Sr6LaCuAl4Os4O24 (P1) | r2SCAN+U | net moment per magnetic atom from an unconstrained noncollinear calculation 0.00 Bohr magnetons
orthorhombic Bi₂Tc₂O₇ (#46) | DFT (r2SCAN) | net moment per magnetic atom from an unconstrained noncollinear calculation 0.00 Bohr magnetons
Nb2V4O9 (P-3c1) | DFT (r2SCAN) | net moment per magnetic atom from an unconstrained noncollinear calculation 0.00 Bohr magnetons
rhombohedral Cu₃Re₂O₁₀ (#166) | r2SCAN+U | net moment per magnetic atom from an unconstrained noncollinear calculation 0.33 Bohr magnetons
orthorhombic CuMg₂O₃ (#71) | r2SCAN+U | net moment per magnetic atom from an unconstrained noncollinear calculation 0.00 Bohr magnetons
monoclinic NiAl₂(P₂S₆)S₂ (#12) | r2SCAN+rVV10 | net moment per magnetic atom from an unconstrained noncollinear calculation 0.00 Bohr magnetons
trigonal TbCr₃Te₃ (#164) | DFT-LDA (remark: 4f moments left out) | net moment per magnetic atom from an unconstrained noncollinear calculation 0.00 Bohr magnetons | magnetisation μ₀M with spins free to rotate 0.00 T
Ba7Ir6O19 (C2/m) | DFT (r2SCAN) | net moment per magnetic atom from an unconstrained noncollinear calculation 0.00 Bohr magnetons